Bi2Te2Se, isolated sheet, biaxial in-plane strain ε = +0.8% | DFT-PBEsol | lowest zone-center optical phonon frequency (negative if imaginary): 36.70 cm⁻¹
wurtzite CdSe, uniaxial [0001] strain of -0.5% | DFT-PBE | lowest zone-center optical phonon frequency (negative if imaginary): 35.20 cm⁻¹
ordered TiSi0.875Ge0.125 in Fmmm | PET-MAD-S 1.6 (machine-learned potential) | lowest zone-center optical phonon frequency (negative if imaginary): 83.16 cm⁻¹
SnCd3Se3Te in P4mm | DFT (LDA) | lowest zone-center optical phonon frequency (negative if imaginary): 30.45 cm⁻¹